Calculated properties

Formula; Space group; Case; Theory; Length of the defect's F-S bond [Å]
α-quartz SiO2; P3221; S on O's site next to interstitial F, charge +1, C1 symmetry; HSE06 at r2SCAN's lattice; 1.605